{"formula": "Rb3In3RuO8", "sg": "R-3m", "xc": "r2SCAN shifted to the HSE06 gap", "long-wavelength refractive index": 1.94, "optical dielectric constant": 3.77, "refractive index at 589 nm": 2.08, "long-wavelength birefringence": 0.155, "refractive-index anisotropy at 589 nm": 0.260, "direct optical absorption onset E_onset at 1 μm⁻¹ [eV]": 2.11}
{"formula": "bismuth iron chromium oxide (Bi2FeCrO6)", "sg": "R3", "xc": "r2SCAN+U shifted to the HSE06 gap", "long-wavelength refractive index": 2.49, "optical dielectric constant": 6.20, "refractive index at 589 nm": 2.65, "long-wavelength birefringence": 0.077, "refractive-index anisotropy at 589 nm": 0.106, "direct optical absorption onset E_onset at 1 μm⁻¹ [eV]": 2.77}
{"formula": "NaBaCrH6", "sg": "F-43m", "xc": "r2SCAN shifted to the HSE06 gap", "long-wavelength refractive index": 1.80, "optical dielectric constant": 3.23, "refractive index at 589 nm": 1.84, "Abbe number": 30, "direct optical absorption onset E_onset at 1 μm⁻¹ [eV]": 5.14, "computed absorption threshold measured from the band-gap energy [eV]": 0.34}
{"formula": "LiCoPO4", "sg": "Pnma", "xc": "r2SCAN+U shifted to the HSE06 gap", "long-wavelength refractive index": 1.70, "optical dielectric constant": 2.89, "refractive index at 589 nm": 1.72, "long-wavelength birefringence": 0.008, "refractive-index anisotropy at 589 nm": 0.007, "Abbe number": 60}
{"formula": "C6H15Cl3N3P3", "sg": "P-1", "xc": "r2SCAN+rVV10 shifted to the HSE06 gap", "long-wavelength refractive index": 1.79, "optical dielectric constant": 3.19, "refractive index at 589 nm": 1.83, "long-wavelength birefringence": 0.129, "refractive-index anisotropy at 589 nm": 0.159, "Abbe number": 25}
{"formula": "Eu(BH4)3", "sg": "Fm-3c", "xc": "r2SCAN shifted to the HSE06 gap", "long-wavelength refractive index": 1.64, "optical dielectric constant": 2.70, "refractive index at 589 nm": 1.73, "direct optical absorption onset E_onset at 1 μm⁻¹ [eV]": 2.68, "computed absorption threshold measured from the band-gap energy [eV]": 0.05, "direct optical absorption onset E_onset at 10 μm⁻¹ [eV]": 2.71}
{"formula": "RhSbS3", "sg": "Pnma", "xc": "r2SCAN shifted to the HSE06 gap", "long-wavelength refractive index": 3.65, "optical dielectric constant": 13.3, "refractive index at 589 nm": 5.14, "long-wavelength birefringence": 0.201, "refractive-index anisotropy at 589 nm": 0.776, "direct optical absorption onset E_onset at 1 μm⁻¹ [eV]": 1.87}
{"formula": "Ba2InSe4", "sg": "P-1", "xc": "r2SCAN+rVV10 shifted to the HSE06 gap", "long-wavelength refractive index": 2.36, "optical dielectric constant": 5.58, "refractive index at 589 nm": 2.53, "long-wavelength birefringence": 0.058, "refractive-index anisotropy at 589 nm": 0.091, "direct optical absorption onset E_onset at 1 μm⁻¹ [eV]": 2.34}
{"formula": "K2Cu2US4", "sg": "C2/m", "xc": "r2SCAN shifted to the HSE06 gap", "long-wavelength refractive index": 2.34, "optical dielectric constant": 5.45, "refractive index at 589 nm": 2.55, "long-wavelength birefringence": 0.297, "refractive-index anisotropy at 589 nm": 0.521, "direct optical absorption onset E_onset at 1 μm⁻¹ [eV]": 2.54}
{"formula": "double perovskite LiPr2OsO6", "xc": "r2SCAN shifted to the HSE06 gap", "long-wavelength refractive index": 2.22, "optical dielectric constant": 4.91, "refractive index at 589 nm": 2.33, "long-wavelength birefringence": 0.075, "refractive-index anisotropy at 589 nm": 0.124, "direct optical absorption onset E_onset at 1 μm⁻¹ [eV]": 2.73}
{"formula": "LiGaCrO4", "sg": "C2/c", "xc": "r2SCAN+U shifted to the HSE06 gap", "long-wavelength refractive index": 2.18, "optical dielectric constant": 4.73, "refractive index at 589 nm": 2.39, "long-wavelength birefringence": 0.240, "refractive-index anisotropy at 589 nm": 0.348, "direct optical absorption onset E_onset at 1 μm⁻¹ [eV]": 2.31}
{"formula": "C15H14N4O", "sg": "P-1", "xc": "r2SCAN+rVV10 shifted to the HSE06 gap", "long-wavelength refractive index": 1.77, "optical dielectric constant": 3.15, "refractive index at 589 nm": 1.82, "long-wavelength birefringence": 0.234, "refractive-index anisotropy at 589 nm": 0.262, "Abbe number": 25}
{"formula": "C22H22Ag2N8O6S2", "sg": "P-1", "xc": "r2SCAN+rVV10 shifted to the HSE06 gap", "long-wavelength refractive index": 1.79, "optical dielectric constant": 3.22, "refractive index at 589 nm": 1.84, "long-wavelength birefringence": 0.233, "refractive-index anisotropy at 589 nm": 0.269, "Abbe number": 21}
{"formula": "LaSiF7", "sg": "P21/m", "xc": "r2SCAN shifted to the HSE06 gap", "long-wavelength refractive index": 1.43, "optical dielectric constant": 2.04, "refractive index at 589 nm": 1.43, "long-wavelength birefringence": 0.019, "refractive-index anisotropy at 589 nm": 0.020, "Abbe number": 130}
{"formula": "SrBi2ZrO6", "sg": "R3", "xc": "r2SCAN shifted to the HSE06 gap + spin-orbit coupling", "long-wavelength refractive index": 2.27, "optical dielectric constant": 5.15, "refractive index at 589 nm": 2.38, "long-wavelength birefringence": 0.071, "refractive-index anisotropy at 589 nm": 0.093, "Abbe number": 15}
{"formula": "Cs2LiGdAt6", "sg": "Fm-3m", "xc": "r2SCAN+rVV10 shifted to the HSE06 gap", "long-wavelength refractive index": 2.01, "optical dielectric constant": 4.03, "refractive index at 589 nm": 2.08, "Abbe number": 18, "direct optical absorption onset E_onset at 1 μm⁻¹ [eV]": 3.39, "computed absorption threshold measured from the band-gap energy [eV]": 0.07}
{"formula": "C6H6CdINO3", "sg": "P-1", "xc": "r2SCAN+rVV10 shifted to the HSE06 gap", "long-wavelength refractive index": 1.78, "optical dielectric constant": 3.18, "refractive index at 589 nm": 1.83, "long-wavelength birefringence": 0.228, "refractive-index anisotropy at 589 nm": 0.252, "Abbe number": 26}
{"formula": "BaHg2F8", "sg": "I422", "xc": "r2SCAN shifted to the HSE06 gap", "long-wavelength refractive index": 1.69, "optical dielectric constant": 2.85, "refractive index at 589 nm": 1.77, "long-wavelength birefringence": 0.105, "refractive-index anisotropy at 589 nm": 0.153, "direct optical absorption onset E_onset at 1 μm⁻¹ [eV]": 2.38}
{"formula": "C6H8Cl2CuN4", "sg": "P-1", "xc": "r2SCAN+rVV10 shifted to the HSE06 gap", "long-wavelength refractive index": 1.75, "optical dielectric constant": 3.06, "refractive index at 589 nm": 1.78, "long-wavelength birefringence": 0.172, "refractive-index anisotropy at 589 nm": 0.185, "Abbe number": 35}
{"formula": "KPbPuCl6", "sg": "P42nm", "xc": "r2SCAN+rVV10 shifted to the HSE06 gap", "long-wavelength refractive index": 1.69, "optical dielectric constant": 2.87, "refractive index at 589 nm": 1.72, "long-wavelength birefringence": 0.038, "refractive-index anisotropy at 589 nm": 0.040, "Abbe number": 41}
{"formula": "BaPb3Te4", "sg": "Cmmm", "xc": "r2SCAN shifted to the HSE06 gap + spin-orbit coupling", "long-wavelength refractive index": 4.25, "optical dielectric constant": 18.0, "refractive index at 589 nm": 4.60, "long-wavelength birefringence": 0.163, "refractive-index anisotropy at 589 nm": 0.368, "direct optical absorption onset E_onset at 1 μm⁻¹ [eV]": 0.67}
{"formula": "europium fluorochloride (EuClF)", "sg": "P4/nmm", "xc": "r2SCAN shifted to the HSE06 gap", "long-wavelength refractive index": 1.73, "optical dielectric constant": 2.99, "refractive index at 589 nm": 1.77, "long-wavelength birefringence": 0.006, "refractive-index anisotropy at 589 nm": 0.006, "Abbe number": 22}
{"formula": "SeICl", "sg": "P1", "xc": "r2SCAN+rVV10 shifted to the HSE06 gap", "long-wavelength refractive index": 2.41, "optical dielectric constant": 5.83, "refractive index at 589 nm": 2.74, "long-wavelength birefringence": 0.559, "refractive-index anisotropy at 589 nm": 0.861, "direct optical absorption onset E_onset at 1 μm⁻¹ [eV]": 1.87}
{"formula": "LiTl2USe4", "sg": "P2/m", "xc": "r2SCAN+rVV10 shifted to the HSE06 gap", "long-wavelength refractive index": 2.90, "optical dielectric constant": 8.41, "refractive index at 589 nm": 3.33, "long-wavelength birefringence": 0.421, "refractive-index anisotropy at 589 nm": 0.518, "direct optical absorption onset E_onset at 1 μm⁻¹ [eV]": 1.64}
{"formula": "Cs4U3Si4O17", "sg": "Cm", "xc": "r2SCAN+U shifted to the HSE06 gap", "long-wavelength refractive index": 1.76, "optical dielectric constant": 3.08, "refractive index at 589 nm": 1.80, "long-wavelength birefringence": 0.122, "refractive-index anisotropy at 589 nm": 0.182, "direct optical absorption onset E_onset at 1 μm⁻¹ [eV]": 2.65}
{"formula": "K2Ni3Se4", "sg": "Fmmm", "xc": "r2SCAN shifted to the HSE06 gap", "long-wavelength refractive index": 2.59, "optical dielectric constant": 6.73, "refractive index at 589 nm": 3.11, "long-wavelength birefringence": 0.087, "refractive-index anisotropy at 589 nm": 0.220, "direct optical absorption onset E_onset at 1 μm⁻¹ [eV]": 2.09}
{"formula": "Cs2AgBr3Cl", "sg": "Amm2", "xc": "r2SCAN+rVV10 shifted to the HSE06 gap", "long-wavelength refractive index": 1.99, "optical dielectric constant": 3.95, "refractive index at 589 nm": 1.81, "long-wavelength birefringence": 0.534, "refractive-index anisotropy at 589 nm": 0.321, "direct optical absorption onset E_onset at 1 μm⁻¹ [eV]": 1.42}
{"formula": "C2H12N2O7P2", "sg": "P-1", "xc": "r2SCAN+rVV10 shifted to the HSE06 gap", "long-wavelength refractive index": 1.54, "optical dielectric constant": 2.37, "refractive index at 589 nm": 1.55, "long-wavelength birefringence": 0.033, "refractive-index anisotropy at 589 nm": 0.034, "Abbe number": 86}
{"formula": "RbSrCdCl5", "sg": "C2/c", "xc": "r2SCAN+rVV10 shifted to the HSE06 gap", "long-wavelength refractive index": 1.62, "optical dielectric constant": 2.61, "refractive index at 589 nm": 1.64, "long-wavelength birefringence": 0.022, "refractive-index anisotropy at 589 nm": 0.023, "Abbe number": 42}
{"formula": "CsRb2NpF8", "sg": "I-4m2", "xc": "r2SCAN shifted to the HSE06 gap", "long-wavelength refractive index": 1.51, "optical dielectric constant": 2.27, "refractive index at 589 nm": 1.52, "long-wavelength birefringence": 0.003, "refractive-index anisotropy at 589 nm": 0.004, "Abbe number": 50}
{"formula": "ScAm2TaO6", "sg": "P21/c", "xc": "r2SCAN shifted to the HSE06 gap", "long-wavelength refractive index": 2.81, "optical dielectric constant": 7.90, "refractive index at 589 nm": 3.22, "long-wavelength birefringence": 0.094, "refractive-index anisotropy at 589 nm": 0.103, "direct optical absorption onset E_onset at 1 μm⁻¹ [eV]": 1.34}
{"formula": "BiGeSbO6", "sg": "P312", "xc": "r2SCAN shifted to the HSE06 gap", "long-wavelength refractive index": 2.09, "optical dielectric constant": 4.36, "refractive index at 589 nm": 2.15, "long-wavelength birefringence": 0.001, "refractive-index anisotropy at 589 nm": 0.003, "Abbe number": 26}